DFT results

1. Al₆Re in Cmcm, no. 63, Al-rich by 0.2 at.%: r²SCAN + transition-state theory with r²SCAN vibrations (remark: this method missed its lab check on diffusion in compounds; a lower path may exist; may not be converged with the cell's size) Arrhenius activation energy at 300 °C of the net-transport (not tracer) diffusivity of whole formula units (along b) 4.24 eV, log10 of the net-transport (not tracer) diffusivity of whole formula units in cm²/s at 100 °C (along b) -58.8, log10 of the net-transport (not tracer) diffusivity of whole formula units in cm²/s at 300 °C (along b) -38.8, log10 of the net-transport (not tracer) diffusivity of whole formula units in cm²/s at 400 °C (along b) -33.3, prefactor of the net-transport (not tracer) diffusivity of whole formula units (along b) 0.03 cm²/s, activation volume of the net-transport (not tracer) diffusivity of whole formula units (along b) 0.47 atomic volumes
2. WSi₂ in I4/mmm, no. 139, W-rich by 0.2 at.%: r²SCAN + transition-state theory with r²SCAN vibrations (remark: this method missed its lab check on diffusion in compounds; uses lower magnetic states in which it wasn't relaxed; may not be converged with the cell's size; a lower path may exist) Arrhenius activation energy at 300 °C of the net-transport (not tracer) diffusivity of whole formula units (in the basal plane) 1.26 eV, log10 of the net-transport (not tracer) diffusivity of whole formula units in cm²/s at 100 °C (in the basal plane) -21.4, log10 of the net-transport (not tracer) diffusivity of whole formula units in cm²/s at 300 °C (in the basal plane) -15.4, log10 of the net-transport (not tracer) diffusivity of whole formula units in cm²/s at 400 °C (in the basal plane) -13.8, prefactor of the net-transport (not tracer) diffusivity of whole formula units (in the basal plane) 4e-05 cm²/s, activation volume of the net-transport (not tracer) diffusivity of whole formula units (in the basal plane) 0.32 atomic volumes
3. Al₃Hf in I4/mmm, no. 139, D0_22 structure, 0.2 at.% excess Hf: r²SCAN + transition-state theory with r²SCAN vibrations (remark: this method missed its lab check on diffusion in compounds; a lower path may exist) Arrhenius activation energy at 300 °C of the net-transport (not tracer) diffusivity of whole formula units (in the basal plane) 2.61 eV, log10 of the net-transport (not tracer) diffusivity of whole formula units in cm²/s at 100 °C (in the basal plane) -39.0, log10 of the net-transport (not tracer) diffusivity of whole formula units in cm²/s at 300 °C (in the basal plane) -26.7, log10 of the net-transport (not tracer) diffusivity of whole formula units in cm²/s at 400 °C (in the basal plane) -23.3, prefactor of the net-transport (not tracer) diffusivity of whole formula units (in the basal plane) 0.0002 cm²/s, activation volume of the net-transport (not tracer) diffusivity of whole formula units (in the basal plane) 0.34 atomic volumes